DFT results

Zr$_3$IrAu$_2$Al$_3$ (#189) by r2SCAN -> states at the Fermi level 0.46 per eV per atom
Sr$_3$PaO$_6$ (#148) by r2SCAN -> states at the Fermi level per eV per atom of its element (Sr 4d) 0.081, states at the Fermi level per eV per atom of its element (Pa 6d) 0.004, states at the Fermi level per eV per atom of its element (Pa 5f) 0.28, states at the Fermi level per eV per atom of its element (O 2p) 0.57